{"compound": "Ag₂BaCaF₂Te₂", "space_group": "P4mm, No. 99", "method": "GGA-PBEsol", "formation energy from the elements [eV per atom]": -1.9}
{"compound": "O₆Pb₂SiTi", "space_group": "P4/mmm, No. 123", "method": "TPSS", "remark": "doubtful: it includes the strain energy of another functional's geometry", "formation energy from the elements [eV per atom]": -2.2}
{"compound": "Mn7Ga", "space_group": "I4/mmm", "method": "BLYP", "remark": "doubtful: it includes the strain energy of another functional's geometry", "formation energy from the elements [eV per atom]": 0.1}
{"compound": "Hg3AsCl3", "space_group": "Pm", "method": "GAM", "formation energy from the elements [eV per atom]": -0.4}
{"compound": "Rb2KHg3Sb2", "space_group": "R-3m", "method": "MACE-MPA-0 (machine-learned potential)", "remark": "doubtful: it relaxed to a cell whose proportions differ from the given one's by over 8%", "formation energy from the elements [eV per atom]": -0.2}
{"compound": "rock salt HgO", "method": "RPA@r²SCAN", "remark": "doubtful: it includes the strain energy of another functional's geometry", "formation energy from the elements [eV per atom]": -0.3, "lab value": "HgO (montroydite, Pnma): formation enthalpy -21.7 kcal/mol (red form)"}
{"compound": "GeLa₂SiZn₆", "space_group": "Amm2, No. 38", "method": "r²SCAN+SOC", "remark": "doubtful: it includes the strain energy of another functional's geometry", "formation energy from the elements [eV per atom]": -0.5}
{"compound": "Pb₃SeTe₅Zn₃", "space_group": "Cm, No. 8", "method": "DFT-LDA", "remark": "doubtful: it includes the strain energy of another functional's geometry", "formation energy from the elements [eV per atom]": -0.2}
{"compound": "AgFeNi₃", "space_group": "Cmcm, No. 63", "method": "GGA-PBEsol", "formation energy from the elements [eV per atom]": 0.2}
{"compound": "Cd₈S₃SeTe₄", "space_group": "C2, No. 5", "method": "PBEsol+D3(BJ)", "remark": "doubtful: it includes the strain energy of another functional's geometry", "formation energy from the elements [eV per atom]": -0.4}
{"compound": "Ag₂O", "space_group": "R-3m, No. 166", "method": "r²SCAN+D3(BJ)", "formation energy from the elements [eV per atom]": -0.1, "lab value": "Ag2O (cubic, Pn-3m): formation enthalpy -31 kJ/mol (298 K)"}
{"compound": "CrSn₂Te₆", "space_group": "C2/m, No. 12", "method": "rev-vdW-DF2", "formation energy from the elements [eV per atom]": -0.1}